Simulation summary

HfTiAg (P4/nmm); HISS+SOC; density of states within about 0.2 eV of the Fermi level 0.291 states/eV per atom
Y₄Ir₂AgAuC₂ (I4/mmm); PBEsol; bulk modulus 129 GPa
MgYPdRh (F-43m); LDA (remark: doubtful: it includes the strain energy of another functional's geometry); energy of formation -0.70 eV/atom
Mg₅STe₄ (I-4m2); PBEsol; hole mass (harmonic mean over directions) 0.457 m_e; shear modulus (Hill average) 12.11 GPa; Young's modulus (Hill average) 32.95 GPa; elastic constant C11 60.89 GPa; elastic constant C12 26.05 GPa
Ag2TiSeTe2 (Cmc21); r2SCAN; energy of formation -0.46 eV/atom
Fe₂Al (I4/mcm); r2SCAN (remark: without LO-TO splitting); top optical phonon 545 cm-1
Nb₃W₃Ge₂Si (P-62m); PBEsol; lowest optical phonon at the zone centre (negative if imaginary) 103.5 cm⁻¹
TaTiW₆ (P4/mmm); MACE-MPA-0 (machine-learned potential); energy of formation -0.08 eV/atom
Sr₂Fe₃O₅ (Cmmm); PBEsol (remark: doubtful); shear modulus (Hill average) 62.15 GPa; Young's modulus (Hill average) 154.0 GPa; Poisson's ratio (Hill average) 0.239; longitudinal speed of sound in a polycrystal 5.730 km/s; transverse speed of sound in a polycrystal 3.355 km/s; elastic Debye temperature 474.5 K
Cd2Pb2SSe3 (P3m1); r2SCAN; hole mass (harmonic mean over directions) 0.729 m_e
Sc6CuAuIn4 (I4/mmm); r2SCAN; volume 21.0 Å³/atom
Ta₂TiCo₉ (P-3m1), +1.5% biaxial strain in the (0001) plane; PET-MAD-S 1.6 (machine-learned potential); energy relative to the unstrained cell 7.998 meV/atom; mean in-plane stress, positive in tension 7.233 GPa